r²SCAN+rVV10 gives the reaction O-H* + benzaldehyde → O-(benzaldehyde·H)* on methylated amorphous SiO2 with 2.8 Si-CH3/nm² and 1.4 OH/nm² (model of SiOCH) (1.45 nm² cell) (remark: one patch of a glass that a learned potential made; the slab may have a lower form) a H–O separation at the saddle point for the bond that forms of 1.00 Å, a C–O separation at the saddle point for the bond that forms of 2.19 Å, a dTS(O–H) of the bond cleaved in the reaction of 1.76 Å, a lower bound on the imaginary frequency along the reaction coordinate at the transition state of 258 cm^-1 and a zero-point vibrational energy (ZPVE) correction to the transition-state energy vs separated reactants of 0.06 eV.

r²SCAN+rVV10 gives the reaction N-H* + MoO2Br2 → N-MoOBr2(OH)* on AlN(0001), with NH2 on three in four of the top Al atoms and NH3 on the rest (1.00 nm² cell) (remark: other bonds change too; the polar slab has an unscreened field) a H–O separation at the saddle point for the bond that forms of 1.16 Å, a Mo–N separation at the saddle point for the bond that forms of 1.78 Å, a dTS(N–H) of the bond cleaved in the reaction of 1.32 Å and a lower bound on the imaginary frequency along the reaction coordinate at the transition state of 499 cm^-1.

r²SCAN+rVV10 predicts that the reaction O-H* + Hf(OtBu)4 → O-Hf(OtBu)3* + tBuOH (Hf(OtBu)4 = tetrakis(tert-butoxo)hafnium) on β-Si3N4(0001) with 6.0 OH and 6.0 NH per nm² (1.50 nm² cell) (remark: the slab has a lower form) has a H–O separation at the saddle point for the bond that forms of 1.24 Å, a Hf–O separation at the saddle point for the bond that forms of 2.40 Å, a dTS(O–H) of the bond cleaved in the reaction of 1.18 Å, a dTS(Hf–O) of the bond cleaved in the reaction of 2.09 Å, a lower bound on the imaginary frequency along the reaction coordinate at the transition state of 780 cm^-1 and a zero-point vibrational energy (ZPVE) correction to the transition-state energy vs separated reactants of 0.03 eV.

r²SCAN+rVV10 gives the reaction OH* + aniline → NHPh* + H2O on hydroxylated (-111) surface of monoclinic ZrO2, with 4.5 bridging OH groups per nm² (1.33 nm² cell) a H–O separation at the saddle point for the bond that forms of 1.17 Å, a Zr–N separation at the saddle point for the bond that forms of 2.34 Å, a dTS(N–H) of the bond cleaved in the reaction of 1.36 Å, a shorter of the two scissile zirconium–oxygen bond distances at the transition state of 2.23 Å, a longer of the two scissile Zr–O bond lengths in the TS geometry of 3.53 Å and a lower bound on the imaginary frequency along the reaction coordinate at the transition state of 542 cm^-1.

r²SCAN+rVV10 gives the reaction C2H3O2* + NH3 → AcOH + NH2* at a full inhibitor layer of acetic acid (bound by AcOH → C2H3O2* + ½ H2; 7.4 per nm²) on bare tungsten(110) (1.48 nm² cell) a H–O separation at the saddle point for the bond that forms of 0.98 Å, a dTS(N–H) of the bond cleaved in the reaction of 2.29 Å, a shorter of the two scissile oxygen–tungsten bond distances at the transition state of 2.10 Å, a longer of the two scissile O–W bond lengths in the TS geometry of 4.44 Å, a lower bound on the imaginary frequency along the reaction coordinate at the transition state of 309 cm^-1 and a zero-point vibrational energy (ZPVE) correction to the transition-state energy vs separated reactants of 0.07 eV.

r²SCAN+rVV10 gives the reaction C2H3O2* + H2 → AcOH + H* at a full inhibitor layer of acetic acid (bound by AcOH → C2H3O2* + ½ H2; 6.7 per nm²) on bare copper(111) (1.48 nm² cell) (remark: other bonds change too) a H–O separation at the saddle point for the bond that forms of 1.45 Å, a transition-state distance of the cleaved H-H bond of 0.88 Å, a shorter of the two scissile oxygen–copper bond distances at the transition state of 2.09 Å, a longer of the two scissile O–Cu bond lengths in the TS geometry of 3.41 Å, a lower bound on the imaginary frequency along the reaction coordinate at the transition state of 379 cm^-1 and a zero-point vibrational energy (ZPVE) correction to the transition-state energy vs separated reactants of 0.09 eV.

r²SCAN+rVV10 predicts that the reaction BuSH → SBu* + H* (by S-H scission; BuSH = butanethiol) on amorphous TiO2 with 4.1 OH/nm² (1.46 nm² cell) (remark: one patch of a glass that a learned potential made) has a H–O separation at the saddle point for the bond that forms of 1.17 Å, a S–Ti separation at the saddle point for the bond that forms of 2.51 Å, a dTS(S–H) of the bond cleaved in the reaction of 1.67 Å and a lower bound on the imaginary frequency along the reaction coordinate at the transition state of 306 cm^-1.

r²SCAN+rVV10 predicts that the reaction C3H9OSi* + H* → C3H10OSi at a full inhibitor layer of hexamethyldisilazane (bound by SiMe3(NHSiMe3) + H* → SiC3H9* + SiC3H11N; 2.7 per nm²) on amorphous Al2O3 with 7.2 OH/nm² (1.11 nm² cell) (remark: one patch of a glass that a learned potential made; the slab has a lower form) has a H–O separation at the saddle point for the bond that forms of 1.15 Å, a dTS(O–H) of the bond cleaved in the reaction of 1.28 Å, a dTS(O–Al) of the bond cleaved in the reaction of 1.91 Å, a lower bound on the imaginary frequency along the reaction coordinate at the transition state of 826 cm^-1 and a zero-point energy change from the reactant state to the transition state of -0.12 eV.

r²SCAN+rVV10 gives the reaction Ru(C6H6)(chd) → C12H13Ru* + H* (by C-H scission, and then H2O leaves to the gas, taking the surface's OH with it; Ru(C6H6)(chd) = (benzene)(1,3-cyclohexadiene)ruthenium) on Cu2O(100) with 5.6 bridging OH per nm² (a model of copper's native oxide) (1.43 nm² cell) a H–O separation at the saddle point for the bond that forms of 1.40 Å, a C–Cu separation at the saddle point for the bond that forms of 1.97 Å, a dTS(C–H) of the bond cleaved in the reaction of 1.29 Å, a lower bound on the imaginary frequency along the reaction coordinate at the transition state of 562 cm^-1 and a zero-point vibrational energy (ZPVE) correction to the transition-state energy vs separated reactants of -0.17 eV.

r²SCAN+rVV10 predicts that the reaction C2H5O* + H* → EtOH at a full inhibitor layer of ethanol (bound by EtOH + OH* → C2H5O* + H2O; 3.4 per nm²) on native oxide of tungsten, modeled as amorphous WO3 with 4.1 OH per nm² (1.46 nm² cell) (remark: may be too low, as electrons probably enter the slab's coarsely sampled conduction band; one patch of a glass that a learned potential made) has a H–O separation at the saddle point for the bond that forms of 1.17 Å, a dTS(O–H) of the bond cleaved in the reaction of 1.28 Å, a dTS(O–W) of the bond cleaved in the reaction of 2.05 Å, a lower bound on the imaginary frequency along the reaction coordinate at the transition state of 696 cm^-1 and a zero-point energy change from the reactant state to the transition state of -0.12 eV.

r²SCAN+rVV10 gives the reaction MeSH → SMe* + H* (by S-H scission; MeSH = methanethiol) on amorphous HfO2 with 6.7 OH per nm² (1.19 nm² cell) (remark: one patch of a glass that a learned potential made; other bonds change too) a H–O separation at the saddle point for the bond that forms of 1.31 Å, a S–Hf separation at the saddle point for the bond that forms of 2.81 Å, a dTS(S–H) of the bond cleaved in the reaction of 1.58 Å and a lower bound on the imaginary frequency along the reaction coordinate at the transition state of 607 cm^-1.

r²SCAN+rVV10 predicts that the reaction O-H* + MoOCl4 → O-MoCl4(OH)* on amorphous Ta2O5 with 4.7 OH/nm² (1.27 nm² cell) (remark: one patch of a glass that a learned potential made; the slab has a lower form) has a H–O separation at the saddle point for the bond that forms of 1.14 Å, a Mo–O separation at the saddle point for the bond that forms of 1.76 Å, a dTS(O–H) of the bond cleaved in the reaction of 1.27 Å and a lower bound on the imaginary frequency along the reaction coordinate at the transition state of 460 cm^-1.

r²SCAN+rVV10 gives the reaction C2H5O* + H2O → EtOH + OH* at a full inhibitor layer of ethanol (bound by EtOH → C2H5O* + ½ H2; 6.7 per nm²) on clean TiN (100) facet (1.78 nm² cell) (remark: the reference surface relaxed to a lower form) a H–O separation at the saddle point for the bond that forms of 1.14 Å, a dTS(O–H) of the bond cleaved in the reaction of 1.29 Å, a dTS(O–Ti) of the bond cleaved in the reaction of 2.05 Å, a lower bound on the imaginary frequency along the reaction coordinate at the transition state of 301 cm^-1 and a zero-point vibrational energy (ZPVE) correction to the transition-state energy vs separated reactants of 0.03 eV.

r²SCAN+rVV10 gives the reaction H2 → H* + H* (with one H going to the surface's O) on Ru(0001) with a (2×2) overlayer of 0.25 ML O in hcp hollow sites (1.01 nm² cell) a H–O separation at the saddle point for the bond that forms of 1.28 Å, a transition-state distance of the cleaved H-H bond of 1.10 Å and a lower bound on the imaginary frequency along the reaction coordinate at the transition state of 1509 cm^-1.